| formula | symmetry | case | method | electron affinity [eV] |
|---|---|---|---|---|
| MgGeN2 (magnesium germanium nitride) | P3m1 | (11-20) slab, 9.6 Å film | PBE+D3 | 3.8 |